Sn3Te2Se in P-3m1
functional: DFT-PBEsol
ρ: 6.497 g/cm3
average nearest-neighbor distance: 3.065 Å
lattice parameter a: 4.372 Å
length of lattice vector c: 10.66 Å
average distance from the Sn site to its 6 nearest neighbors: 3.088 Å

trigonal ordered NbS₁.₂₅Se₀.₇₅ in P3m1
functional: GFN1-xTB (tight binding)
lowest ω_opt(Γ) (< 0 if imaginary): -40.41 1/cm